{"formula": "zinc-blende InP", "sg": "F-43m", "case": "F on P's site, charge +2, F relaxed off the site, no free-carrier scattering", "xc": "HSE06 (partly with r2SCAN force constants) + T-matrix and Boltzmann transport", "remark": "the same calculation in r2SCAN missed its lab check on dopants that give free carriers; the defect's scattering is probably a little low; rough, as it's largely extrapolated to long waves; rough, as a distortion around the defect is nearly unstable", "κph (T = 300 K, n_def = 1 × 10²¹ cm⁻³) [W m⁻¹ K⁻¹]": 5.48}